DFT results

amorphous HfO₂ with 6.7 OH per 100 Å² of surface, reaction O-H* + Hf(NEtMe)4 → O-Hf(NEtMe)3* + HNEtMe (Hf(NEtMe)4 = tetrakis(ethylmethylamido)hafnium) at a full inhibitor layer of acetic acid (bound by AcOH + OH* → C2H3O2* + H2O; 6.7 per nm²), less one molecule per cell,, A = 1.19 nm², P = 10 Pa / transition-state theory on ωB97M-V//r2SCAN+rVV10 (remark: not checked against measurements; a surface atom is drawn up, over an unknown barrier; crowded by its periodic images; from a constrained structure, not a true saddle; one patch of a glass that a learned potential made; the separated products may be too high; the true top may be higher; with estimated vibrations) / log10(r_net / s⁻¹) per site at 150 °C, competing reactions neglected: -5.9 / log10(r_net / s⁻¹) per site at 250 °C, competing reactions neglected: -6.2 / log10(r_net / s⁻¹) per site at 350 °C, competing reactions neglected: -6.3
an isolated pair of neutral Br and Pd atoms, lowest electronic state found, relative to the separate atoms / scalar-relativistic CCSD(T) (remark: not checked against measurements) / E_int at R = 1.8 Å: 1.652 eV / E_int at R = 2 Å: -1.223 eV / E_int at R = 2.2 Å: -2.293 eV
the reaction MoOCl4* → MoOCl3* + Cl* on Mo(110) precovered with 23.2 B per nm², 1.12 nm² cell / RPBE//rev-vdW-DF2 / reverse activation barrier from the separately adsorbed products: 1.82 eV / saddle-point energy with respect to the gaseous reactant: -0.31 eV
alpha-Al2O3 (R-3c), Ca on Al's site next to interstitial H, charge 0, C1 symmetry / RPBE at r2SCAN's lattice / bond length r(H–O) in the defect centre: 0.991 Å / H···O distance from the defect H atom to the nearest acceptor it points toward: 1.799 Å
cassiterite (SnO₂), carbon substituting for oxygen (C_O) / DD-RSH-CAM (remark: this charge state isn't settled) / closest carbon–tin distance, charge state -1: 2.08 Å / displacement of C from the lattice site in charge state -1: 0.04 Å
amorphous In-Ga-Zn oxide (In:Ga:Zn = 2:2:1), O atom (bonded to 2 In and 1 Ga; 1.49 Å from the defect) at interstitial H (charge -1; as a hydroxyl; nearest metals In at 2.5 Å, In at 2.7 Å, Ga at 2.8 Å, In at 2.8 Å and In at 2.9 Å) / r2SCAN meta-GGA (remark: not checked against measurements; a learned potential made the glass; metals trap two of the electrons, and in HSE06 such forms are almost never as stable as charge +1; without the cell's charged background, about 0.2 eV higher per unit of positive charge; with the core hole its sign may differ) / initial-state ΔBE(O 1s) vs. the O mean in the defect-free film: 0.03 eV / initial-state ΔBE(O 1s) vs. the same atom without the defect: -0.37 eV
oxygen vacancy near the a-HfO₂/a-In₂O₃ interface, 1.0 Å into the a-HfO₂ from interface 1 / HISS (remark: one site in one model; one charge is only metastable; the same calculation in HSE06 missed its lab check) / ε(+1/0) − E_VBM, a-In₂O₃: 3.52 eV
amorphous InGaZnO4 (cooled at 3 K/ps), O atom (neighbours Zn at 2.13 Å (which has 4 O), In at 2.16 Å (5 O), In at 2.16 Å (4 O), In at 2.28 Å (5 O); 2.83 Å from the defect) at an O vacancy (charge +2; the missing O was bonded to 3 In; nearest metals In at 2.2 Å, In at 2.3 Å, In at 2.4 Å, Zn at 2.8 Å and Ga at 3.4 Å) / LAK ΔSCF on r2SCAN geometries (remark: not checked against measurements; a learned potential made the glass; includes a lasting rearrangement of the glass; without the cell's charged background, about 0.2 eV higher per unit of positive charge) / O 1s binding energy relative to the average for oxygen in the defect-free film: 0.75 eV
hexagonal C1 Si1 (P6₃mc), single-layer Shockley stacking fault, (4,2) in Zhdanov's notation, in the (0001) plane, 6H polytype, Zhdanov symbol read in the direction of the Si-terminated face / r2SCAN with an RPA correction / planar fault energy: 1.5 mJ/m²
substrate-free 1L 2H-MoTe₂ with one Cr adatom / r2SCAN+rVV10 (remark: the carrier is lower when delocalised; the same atoms are lower as another defect; such values missed their lab check) / (0/-1) level relative to the valence band maximum: 1.58 eV / (0/-1) level's depth below the conduction band minimum: -0.41 eV / ε(0/-1) vs. vacuum: -3.49 eV
amorphous In-Ga-Zn oxide (In:Ga:Zn = 1:2:1), Zn atom (bonded to 4 O; 3.50 Å from the defect) at an O vacancy (charge +2; the missing O was bonded to 3 Ga; nearest metals Ga at 2.5 Å, Ga at 2.6 Å, Ga at 2.8 Å, Zn at 3.5 Å and Ga at 3.6 Å) / r2SCAN meta-GGA (remark: such values missed their lab check; a learned potential made the glass; includes a lasting rearrangement of the glass; the sign means little, as η is near 1) / ⁶⁷Zn quadrupole coupling constant (C_Q): -12.7 MHz / asymmetry η_Q of the quadrupole coupling tensor: 0.93
(101) face of alpha-cristobalite SiO₂ carrying 4.9 hydroxyls per square nanometre as single silanols, C atom (bonded to 3 H and Ga; one of 3 alike) of intact adsorbed GaMe3, 0.61 nm⁻² coverage / r2SCAN ΔSCF on r2SCAN+rVV10 geometries (remark: not checked against measurements) / chemical shift ΔE_b of the C 1s core level relative to C with 3 H and one Ga as bonded neighbours in an isolated Ga(CH3)3 molecule: -0.77 eV / initial-state part of the C 1s shift (relative to C bonded to 3 H and Ga in gaseous GaMe3): -0.17 eV / final-state (screening) part of the C 1s shift (relative to C bonded to 3 H and Ga in gaseous GaMe3): -0.60 eV